Computed values

C22H14N2O2S in C2/c, no. 15, +1.6% biaxial strain in the (100) plane / rVV10 / calculated band gap 1.57 eV
Au2Ag6As in Immm, no. 71 / hybrid DFT (HSE06) / calculated band gap 0.00 eV
KMnBr6 in R-3, no. 148 / r²SCAN+SOC / calculated band gap 0.00 eV
Ag5Zn4 in I4/mmm / DFT (r2SCAN) / calculated band gap 0.00 eV
CdO in P63mc / CAM-B3LYP / calculated band gap 3.83 eV [experiment: CdO (phase not stated): band gap = 0.84 eV (low-temperature data where available)]
Pb2MgSe3 in Immm, no. 71, +3% biaxial strain in the (001) plane / DD-r²SCANH / calculated band gap 1.38 eV
ZnNbVO6 in Cm, no. 8, -2% uniaxial strain along [100] / M08-HX / calculated band gap 7.37 eV
Ba4Ni in Fdd2, no. 43 / PBEsol+DMFT / calculated band gap 0.00 eV
CsErCdTe3 in Cmcm, no. 63, +1.5% uniaxial strain along [001] / hybrid DFT (HSE06) (remark: doubtful) / calculated band gap 2.07 eV
alpha-oxygen (O), at 1.5 GPa / HSE06+D3 / calculated band gap 3.85 eV
carbon bisulfide in Pbcn, no. 60, at 2 GPa / r²SCAN+D3(BJ) / calculated band gap 2.52 eV
CrBrI2 in Cmcm, no. 63 / N12-SX (remark: not the ground state) / calculated band gap 1.99 eV
MnCuCo4Sn2 in P4/mmm, no. 123, -0.75% biaxial strain in the (001) plane / PBEsol+DMFT / calculated band gap 0.00 eV
MnPtNi2N in P4/mmm, no. 123, spins up-up-down / N12 / calculated band gap 0.00 eV
V7Mo in P4/mmm, on the lattice of Nb7Mo / r²SCAN+SOC / calculated band gap 0.00 eV
Li2CuTaS4 in Pc, no. 7 / hybrid DFT (HSE06) / calculated band gap 2.59 eV